{"compound": "bare amorphous HfO₂ substrate", "system": "tetrakis(dimethylamido)hafnium adsorbed on a full inhibitor layer of (dimethylamino)trimethylsilane (bound by SiMe3(NMe2) → SiC3H9* + C2H6N*; 0.8 per nm²), 1.19 nm² cell", "method": "rev-vdW-DF2//r2SCAN+rVV10", "remark": "not checked against measurements; one patch of a glass that a learned potential made", "non-dissociative adsorption energy (negative if bound) [eV]": -1.45}